DFT results

## PdPtSe2O6 (space group P-1), -1% uniaxial strain along [001]
rSCAN results
mean electron effective mass: 1.52 electron masses

## β-KrF2 (space group P4_2/mnm), at 1 GPa
rev-vdW-DF2 results
remark: doubtful
mean electron effective mass: 1.02 electron masses

## C4H4N8 (space group P2_1/c), at 6 GPa
rVV10 results
remark: doubtful
mean electron effective mass: 1.33 electron masses

## LiNbS3 (space group R-3)
SCAN+rVV10 results
mean electron effective mass: 1.00 electron masses

## cinnabar-type HgSe, at 2 GPa
rev-vdW-DF2 results
mean electron effective mass: 1.70 electron masses
experiment: HgSe (F-43m) at ambient pressure: electron mass 0.03 m_e (density-of-states)

## Mg2Ge2SbPAs2 (space group P1)
DFT (PBEsol) results
mean electron effective mass: 0.08 electron masses

## CuAlF6 (space group P-3)
DFT (PBEsol) results
remark: doubtful
mean electron effective mass: 3.67 electron masses

## C4H8N10O8 (space group P-1), at 1 GPa
HSE06+D3(BJ) results
remark: doubtful: the cell isn't fully relaxed
mean electron effective mass: 4.10 electron masses

## C4H8N2O2Se (space group P-1), +0.5% biaxial strain in the (010) plane
r²SCAN+D3(BJ)-ATM results
remark: doubtful
mean electron effective mass: 3.72 electron masses

## K2Au2TiSe4 (space group C222)
DFT (PBEsol) results
mean electron effective mass: 0.36 electron masses

## Ga2S3 (space group I4_1md), +2% uniaxial strain along [001]
mBJ results
mean electron effective mass: 0.38 electron masses

## LaScAl2O6 (space group P4/mmm), at 3 GPa
r2SCAN meta-GGA results
mean electron effective mass: 0.81 electron masses

## LaScWO6 (space group P312)
DFT (PBEsol) results
remark: doubtful
mean electron effective mass: 3.07 electron masses

## In2HfCl6 (space group P-3m1)
r²SCAN+rVV10 results
mean electron effective mass: 0.76 electron masses

## CaPbTeO6 (space group P312)
TASK results
mean electron effective mass: 0.57 electron masses

## MgSb2O6 (space group P-31m)
DFT (PBEsol) results
mean electron effective mass: 0.30 electron masses

## ordered ZnS0.25Se0.75 (space group Amm2), -1.5% uniaxial strain along [010]
AM05 results
mean electron effective mass: 0.12 electron masses

## CsAuBr2 (space group P4/nmm)
optB88-vdW results
mean electron effective mass: 0.20 electron masses

## C7H3ClN2O2 (space group P-1), at 3 GPa
rVV10 results
remark: doubtful
mean electron effective mass: 6.88 electron masses

## CO2-III (space group Cmce), -1.2% uniaxial strain along [100]
r²SCAN-L results
mean electron effective mass: 0.74 electron masses

## Ag3LaGa2O6 (space group C2/m), +1% uniaxial strain along [100]
r2SCAN meta-GGA results
mean electron effective mass: 0.40 electron masses

## C2H2N6O4 (space group P21/c)
HSE06+D3(BJ) results
remark: doubtful
mean electron effective mass: 8.66 electron masses

## ordered Mg0.25Cd0.75S0.25Se0.75 (space group P3m1), -1.5% biaxial strain in the (0001) plane
r2SCAN meta-GGA results
mean electron effective mass: 0.15 electron masses

## Ba2Bi2O5 (space group P2_1/c), +1.5% uniaxial strain along [010], other dimensions held
DFT-LDA results
mean electron effective mass: 0.57 electron masses